{"compound": "W2NCl8", "space_group": "P-1", "system": "C_N, 1 out of 4", "method": "rVV10", "near-Fermi-level density of states (DOS, window half-width ≈ 0.4 eV) [states/eV per atom]": 0.538}
{"compound": "YPt2Ge", "space_group": "Pnma", "method": "HSEsol", "near-Fermi-level density of states (DOS, window half-width ≈ 0.4 eV) [states/eV per atom]": 0.280}
{"compound": "RbUCuS3", "space_group": "Cmcm", "system": "P_S (5-fold site), 1 out of 18", "method": "DFT (LDA)", "near-Fermi-level density of states (DOS, window half-width ≈ 0.4 eV) [states/eV per atom]": 1.030, "spin polarization P close to the Fermi level [%]": 94.17, "total spin magnetic moment of the cell [μ_B]": 11, "largest local spin magnetic moment μ_spin [μ_B]": 1.734}
{"compound": "perovskite LiEuH3", "method": "N12", "near-Fermi-level density of states (DOS, window half-width ≈ 0.4 eV) [states/eV per atom]": 0.686, "spin polarization P close to the Fermi level [%]": 99.16, "largest local spin magnetic moment μ_spin [μ_B]": 6.700}
{"compound": "Y3Ru3Zn8", "space_group": "C2/m", "system": "Ru_i^×, simulation box of 28 atoms", "method": "DFT-HSE06", "near-Fermi-level density of states (DOS, window half-width ≈ 0.4 eV) [states/eV per atom]": 0.442}
{"compound": "MnFeNiGa", "space_group": "F-43m", "method": "DFT-HSE06", "near-Fermi-level density of states (DOS, window half-width ≈ 0.4 eV) [states/eV per atom]": 0.814, "spin polarization P close to the Fermi level [%]": -68.72, "largest local spin magnetic moment μ_spin [μ_B]": 3.998}
{"compound": "Ti2WMoC3", "space_group": "P1", "system": "Sc_Ti (site 2 of 2), 1 out of 8", "method": "BEEF-vdW", "near-Fermi-level density of states (DOS, window half-width ≈ 0.4 eV) [states/eV per atom]": 0.388}
{"compound": "Ti6VMoC4", "space_group": "R3m", "system": "neutral native vanadium interstitial, simulation box of 24 atoms", "method": "DFT-r2SCAN", "near-Fermi-level density of states (DOS, window half-width ≈ 0.4 eV) [states/eV per atom]": 0.617}
{"compound": "CaLaPdCu", "space_group": "Amm2", "system": "Y_La, 1 out of 6", "method": "BEEF-vdW", "near-Fermi-level density of states (DOS, window half-width ≈ 0.4 eV) [states/eV per atom]": 0.694}
{"compound": "Ta2GaC MAX phase", "space_group": "P6_3/mmc", "system": "vanadium replacing Ta, 1 out of 16", "method": "r²SCAN+rVV10", "near-Fermi-level density of states (DOS, window half-width ≈ 0.4 eV) [states/eV per atom]": 0.355}
{"compound": "Fe2NiP", "space_group": "P1", "system": "Os substituting for Fe (next to 7 Fe, 3 Ni and 4 P), 1 in 16", "method": "DFT-r2SCAN", "near-Fermi-level density of states (DOS, window half-width ≈ 0.4 eV) [states/eV per atom]": 0.616, "spin polarization P close to the Fermi level [%]": -42.71, "total spin magnetic moment of the cell [μ_B]": 37.05, "largest local spin magnetic moment μ_spin [μ_B]": 2.780}
{"compound": "ZrCrB", "space_group": "P4/nmm", "system": "neutral Zr vacancy, 24-atom cell", "method": "optB88-vdW", "near-Fermi-level density of states (DOS, window half-width ≈ 0.4 eV) [states/eV per atom]": 0.685, "largest local spin magnetic moment μ_spin [μ_B]": 0.000}
{"compound": "V2PdAgS4", "space_group": "P-3m1", "system": "Pd_S^× (next to 1 Ag and 3 V), simulation box of 32 atoms", "method": "v2-sregTM", "near-Fermi-level density of states (DOS, window half-width ≈ 0.4 eV) [states/eV per atom]": 0.443}
{"compound": "SrPtNiGa2", "space_group": "Cmme", "system": "Cu_Ni, 1 out of 6", "method": "N12", "near-Fermi-level density of states (DOS, window half-width ≈ 0.4 eV) [states/eV per atom]": 0.507}
{"compound": "ScTiAl6", "space_group": "P4/mmm", "system": "V_Al^× (next to 8 Al, 2 Sc and 2 Ti), simulation box of 32 atoms", "method": "DFT-r2SCAN", "near-Fermi-level density of states (DOS, window half-width ≈ 0.4 eV) [states/eV per atom]": 0.352}
{"compound": "Zr3Mo3N4", "space_group": "R32", "system": "Ti_Zr, 1 out of 12", "method": "r²SCAN+rVV10+SOC", "near-Fermi-level density of states (DOS, window half-width ≈ 0.4 eV) [states/eV per atom]": 0.484}
{"compound": "Zr2Ta2AlC3", "space_group": "P3m1", "system": "V_Al^× (next to 6 Al and 6 Zr), simulation box of 48 atoms", "method": "OFR2", "near-Fermi-level density of states (DOS, window half-width ≈ 0.4 eV) [states/eV per atom]": 0.421}
{"compound": "Ni2ZrGe2", "space_group": "I4/mmm", "system": "Si substituting for Ge, 1 in 10", "method": "DFT-PBEsol", "near-Fermi-level density of states (DOS, window half-width ≈ 0.4 eV) [states/eV per atom]": 0.651}
{"compound": "Mg4Ir2GeSi", "space_group": "P-6m2", "system": "Ga substituting for Ge, 1 in 4", "method": "DFT-HSE06", "near-Fermi-level density of states (DOS, window half-width ≈ 0.4 eV) [states/eV per atom]": 0.252}
{"compound": "Ba7Bi3O2", "space_group": "I4/mmm", "system": "Sb substituting for Bi (9-fold site), 1 in 6", "method": "BEEF-vdW", "near-Fermi-level density of states (DOS, window half-width ≈ 0.4 eV) [states/eV per atom]": 0.479}
{"compound": "HgSn3SbAs", "space_group": "P2_1/m", "method": "BEEF-vdW", "near-Fermi-level density of states (DOS, window half-width ≈ 0.4 eV) [states/eV per atom]": 0.475}
{"compound": "Co2Pd7Ni5", "space_group": "P3m1", "method": "DFT-HSE06", "remark": "doubtful: the cell isn't fully relaxed", "near-Fermi-level density of states (DOS, window half-width ≈ 0.4 eV) [states/eV per atom]": 0.532, "spin polarization P close to the Fermi level [%]": -52.48, "largest local spin magnetic moment μ_spin [μ_B]": 2.149}
{"compound": "Y2IrRh", "space_group": "P4/mmm", "system": "Pt_Rh, 1 out of 8", "method": "DFT-r2SCAN", "near-Fermi-level density of states (DOS, window half-width ≈ 0.4 eV) [states/eV per atom]": 0.406}
{"compound": "TiCu2Al", "space_group": "Fm-3m", "system": "Fe substituting for Ti, 1 in 8", "method": "OFR2", "near-Fermi-level density of states (DOS, window half-width ≈ 0.4 eV) [states/eV per atom]": 0.434, "spin polarization P close to the Fermi level [%]": -0.27, "total spin magnetic moment of the cell [μ_B]": 4.36, "largest local spin magnetic moment μ_spin [μ_B]": 2.867}